Task: estimate the r²SCAN result for aluminum on a lattice site in diamond (C) (ground-state structure at each charge state q).
Answer: defect relaxation volume for q = 0 10.3 Å^3, slope of the defect formation energy versus biaxial strain in the (001) plane (tensile positive) for charge state 0 -515 meV/%, strain sensitivity of the defect formation energy under [110] uniaxial tensile stress, signed minimum over orientations (q = 0) -281 meV/% and strain derivative of the defect formation energy for uniaxial stress along [110] (tensile strain positive), charge state 0, maximum over defect orientations -228 meV/%

Task: estimate the r²SCAN result for B on C's site next to N on C's site in 4H-SiC (P63mc) (in its lowest form at each charge) (remark: not checked against measurements).
Answer: defect relaxation volume for q = 0 2.3 Å^3, slope of the defect formation energy versus biaxial strain in the (001) plane (tensile positive) for charge state 0 -65 meV/%, strain sensitivity of the defect formation energy under [100] uniaxial tensile stress, signed minimum over orientations (q = 0) -28 meV/% and strain derivative of the defect formation energy for uniaxial stress along [100] (tensile strain positive), charge state 0, maximum over defect orientations -23 meV/%

Task: estimate the r²SCAN result for silver on a lattice site in face-centered cubic Au (remark: the same calculation in PBEsol missed its lab check).
Answer: trace of the relaxation volume tensor -0.3 Å^3, slope of the defect formation energy versus biaxial strain in the (111) plane (tensile positive) 2 meV/% and ∂E_form/∂ε for [100] uniaxial loading with free lateral relaxation, tensile strain positive 0 meV/%

Task: estimate the DD-r²SCAN result for a substitutional tellurium impurity at the oxygen site in beta-Ga₂O₃ (ground-state structure at each charge state q) (remark: not checked against measurements).
Answer: defect relaxation volume for q = 0 23.2 Å^3, slope of the defect formation energy versus biaxial strain in the (001) plane (tensile positive) for charge state 0 -285 meV/% and slope of defect formation energy vs. axial tensile strain, uniaxial stress in the [100] direction, q = 0 -56 meV/%

Q: What does r²SCAN give for a substitutional bismuth impurity at the hafnium site in monoclinic HfO₂ (P2₁/c) (ground-state structure at each charge state q) (remark: not checked against measurements)?
A: The V_rel (q = -1, EF = VBM) is 12.6 Å^3, the relaxation volume in charge state -1 with the Fermi level at the conduction band minimum is 11.7 Å^3, the formation energy shift per percent of tensile biaxial (001) strain, q = -1, at EF = EV is -227 meV/% and the strain derivative of the defect formation energy under uniaxial tension along [100], charge state -1, Fermi level at the VBM is -106 meV/%.

Task: estimate the r²SCAN result for an interstitial oxygen atom in Ta₂Si (I4/mcm).
Answer: relaxation volume in a 192-site supercell 8.2 Å^3, shortest defect–Ta distance 2.00 angstrom and net atomic charge of the O defect atom from Bader analysis -1.36 e

Task: estimate the DD-r²SCAN result for the complex formed by a substitutional boron impurity at the silicon site and a substitutional oxygen impurity at the nitrogen site in beta-Si₃N₄ (P6₃/m) (ground-state structure at each charge state q) (remark: the pair may not be bound; not checked against measurements).
Answer: V_rel (q = -2, EF = VBM) -4.8 Å^3, relaxation volume in charge state -2 with the Fermi level at the conduction band minimum -9.3 Å^3, formation energy shift per percent of tensile biaxial (001) strain, q = -2, at EF = EV 310 meV/%, minimum ∂E_form/∂ε over orientations, uniaxial tension along [100] with lateral relaxation, charge state -2, Fermi level at Ev 68 meV/% and max ∂E_form/∂ε for [100] uniaxial stress, tension positive, maximum taken over orientations, charge state q = -2, εF = VBM 122 meV/%

Task: estimate the PBEsol result for an interstitial silicon atom in rutile GeO₂ (minimum-energy geometry along the jump path) (remark: not checked against measurements).
Answer: V_rel (q = +4, EF = VBM) 20.9 Å^3 and relaxation volume in charge state +4 with the Fermi level at the conduction band minimum 53.9 Å^3

Q: What does HSE06 give for Zr on Al's site in alpha-Al2O3 (R-3c) (in its lowest form at each charge) (remark: not checked against measurements)?
A: The V_rel (q = +1, EF = VBM) is 10.4 Å^3, the relaxation volume in charge state +1 with the Fermi level at the conduction band minimum is 18.6 Å^3, the formation energy shift per percent of tensile biaxial (001) strain, q = +1, at EF = EV is -220 meV/% and the strain derivative of the defect formation energy under uniaxial tension along [100], charge state +1, Fermi level at the VBM is -77 meV/%.

Task: estimate the DD-r²SCAN result for the complex formed by a substitutional aluminum impurity at the gallium site and interstitial oxygen in InGaZnO₄ (P2/m) (ordered-cation model, ground-state structure for each q) (remark: not checked against measurements).
Answer: V_rel (q = +1, EF = VBM) 9.9 Å^3 and relaxation volume in charge state +1 with the Fermi level at the conduction band minimum 13.6 Å^3

Q: What does r²SCAN give for Sᵢ migration in NiAl (Pm3̄m) (highest-energy TS for 3D migration, S coordination: 2 Ni + 3 Al) (remark: rough, from a coarse k-mesh)?
A: The trace of the relaxation volume tensor is 24.2 Å^3.

Task: estimate the DD-r²SCAN result for oxygen on a lattice site in diamond-cubic Ge (ground-state structure at each charge state q).
Answer: defect relaxation volume for q = 0 -13.1 Å^3, (dE_f/dε_∥)_min over orientations, (001) biaxial strain, tension positive, q = 0 -7 meV/%, upper bound over defect orientations of the formation energy change per unit tensile biaxial strain in the (001) plane, defect charge 0 248 meV/%, strain sensitivity of the defect formation energy under [110] uniaxial tensile stress, signed minimum over orientations (q = 0) -3 meV/% and strain derivative of the defect formation energy for uniaxial stress along [110] (tensile strain positive), charge state 0, maximum over defect orientations 123 meV/%

Q: What does DD-r²SCAN give for a substitutional tellurium impurity at the oxygen site in quartz (SiO₂) (P3₂21) (ground-state structure at each charge state q) (remark: not checked against measurements)?
A: The V_rel (q = +1, EF = VBM) is 38.5 Å^3 and the relaxation volume in charge state +1 with the Fermi level at the conduction band minimum is 59.1 Å^3.

Task: estimate the r²SCAN result for Nᵢ migration in Rh (Fm3̄m) (at the highest-energy saddle point for 3D diffusion, N coordinated by 3 Rh) (remark: rough, from a coarse k-mesh).
Answer: trace of the relaxation volume tensor 11.4 Å^3

Q: What does HSE06 give for an interstitial iridium atom in wurtzite GaN (P6₃mc) (ground-state structure at each charge state q) (remark: not checked against measurements)?
A: The V_rel (q = +1, EF = VBM) is 22.2 Å^3, the relaxation volume in charge state +1 with the Fermi level at the conduction band minimum is 28.3 Å^3, the formation energy shift per percent of tensile biaxial (001) strain, q = +1, at EF = EV is -371 meV/%, the minimum ∂E_form/∂ε over orientations, uniaxial tension along [100] with lateral relaxation, charge state +1, Fermi level at Ev is -127 meV/% and the max ∂E_form/∂ε for [100] uniaxial stress, tension positive, maximum taken over orientations, charge state q = +1, εF = VBM is -124 meV/%.

Q: What does r²SCAN give for a substitutional nickel impurity at the silicon site in Mo₃Si (Pm3̄n)?
A: The relaxation volume in a 216-site supercell is -1.0 Å^3, the shortest defect–Mo distance is 2.72 angstrom and the net atomic charge of the Ni defect atom from Bader analysis is -0.57 e.

Task: estimate the r²SCAN result for an interstitial zirconium atom in w-AlN (minimum-energy geometry along the jump path) (remark: not checked against measurements).
Answer: V_rel (q = +2, EF = VBM) 24.0 Å^3 and relaxation volume in charge state +2 with the Fermi level at the conduction band minimum 37.5 Å^3

Q: What does r²SCAN give for a ruthenium-on-aluminum antisite defect in Ru₂Al₃ (I4/mmm) (aluminum site at Wyckoff position 4e) (remark: it's magnetic in only some functionals)?
A: The relaxation volume in a 245-site supercell is 1.4 Å^3, the shortest defect–Ru distance is 2.58 angstrom, the Ru defect-atom offset from the site center, Δr is 0.10 angstrom, the net atomic charge of the Ru defect atom from Bader analysis is -1.10 e and the local magnetic moment of the Ru defect atom, positive when parallel to the cell's total moment is 1.05 Bohr magnetons.

Q: What does DD-r²SCAN give for a substitutional silicon impurity at the zirconium site in monoclinic ZrO₂ (ground-state structure at each charge state q) (remark: not checked against measurements)?
A: The V_rel (q = +1, EF = VBM) is 9.9 Å^3 and the relaxation volume in charge state +1 with the Fermi level at the conduction band minimum is 10.2 Å^3.

Task: estimate the r²SCAN result for a scandium-on-silicon antisite defect in ScSi (Cmcm).
Answer: relaxation volume in a 192-site supercell 13.4 Å^3, shortest defect–Si distance 2.62 angstrom, Sc defect-atom offset from the site center, Δr 0.23 angstrom and net atomic charge of the Sc defect atom from Bader analysis 0.33 e

Task: estimate the PBEsol result for iron on a lattice site in face-centered cubic Ir (remark: this method missed its lab check).
Answer: trace of the relaxation volume tensor -2.5 Å^3, slope of the defect formation energy versus biaxial strain in the (111) plane (tensile positive) 89 meV/% and ∂E_form/∂ε for [100] uniaxial loading with free lateral relaxation, tensile strain positive 26 meV/%

Q: What does DD-r²SCAN give for Ga on Si's site next to interstitial H in zinc-blende SiGe (F-43m) (an ordered alloy, in its lowest form at each charge) (remark: the pair may not be bound; not checked against measurements)?
A: The V_rel (q = -2, EF = VBM) is 5.8 Å^3, the relaxation volume in charge state -2 with the Fermi level at the conduction band minimum is 11.1 Å^3, the minimum dE_f/dε over defect orientations for biaxial tensile strain in the (001) plane, q = -2, EF at the VBM is -45 meV/%, the max. slope of formation energy vs. (001) biaxial tensile strain across orientational variants of the defect, q = -2, EF = VBM is -38 meV/%, the minimum ∂E_form/∂ε over orientations, uniaxial tension along [110] with lateral relaxation, charge state -2, Fermi level at Ev is -26 meV/% and the max ∂E_form/∂ε for [110] uniaxial stress, tension positive, maximum taken over orientations, charge state q = -2, εF = VBM is -11 meV/%.

Q: What does DD-r²SCAN give for the complex formed by gallium on a lattice site and indium on a lattice site in diamond cubic Si (Fd3̄m) (ground-state structure at each charge state q)?
A: The V_rel (q = -1, EF = VBM) is 14.3 Å^3, the relaxation volume in charge state -1 with the Fermi level at the conduction band minimum is 17.1 Å^3, the formation energy shift per percent of tensile biaxial (001) strain, q = -1, at EF = EV is -112 meV/%, the minimum ∂E_form/∂ε over orientations, uniaxial tension along [110] with lateral relaxation, charge state -1, Fermi level at Ev is -80 meV/% and the max ∂E_form/∂ε for [110] uniaxial stress, tension positive, maximum taken over orientations, charge state q = -1, εF = VBM is -25 meV/%.

Task: estimate the r²SCAN result for the complex formed by a substitutional fluorine impurity at the oxygen site and an interstitial hydrogen atom in cubic Y₂O₃ (ground-state structure at each charge state q) (remark: the pair may not be bound; not checked against measurements).
Answer: V_rel (q = +2, EF = VBM) 4.8 Å^3, relaxation volume in charge state +2 with the Fermi level at the conduction band minimum 13.5 Å^3, minimum dE_f/dε over defect orientations for biaxial tensile strain in the (001) plane, q = +2, EF at the VBM -67 meV/%, max. slope of formation energy vs. (001) biaxial tensile strain across orientational variants of the defect, q = +2, EF = VBM -14 meV/%, minimum ∂E_form/∂ε over orientations, uniaxial tension along [110] with lateral relaxation, charge state +2, Fermi level at Ev -34 meV/% and max ∂E_form/∂ε for [110] uniaxial stress, tension positive, maximum taken over orientations, charge state q = +2, εF = VBM 9 meV/%